First-principles data

Q: What does transition-state theory on rev-vdW-DF2//r2SCAN+rVV10 give for (2,4-dimethylpentadienyl)(ethylcyclopentadienyl)ruthenium adsorbed on a full inhibitor layer of butylphosphonic acid (bound by BuPO3H2 + OH* → PC4H10O3* + H2O; 3.4 per nm²) on OH-terminated amorphous SiO2 (4.1 OH nm⁻²) (at a gas pressure of 10 Pa, in a 1.45 nm² simulation cell) (remark: not checked against measurements; one patch of a glass that a learned potential made; the slab has a lower form; with estimated vibrations)?
A: The log10 of the equilibrium fractional coverage of the molecular (non-dissociated) precursor state at 250 °C, ignoring its reactions is -8.9.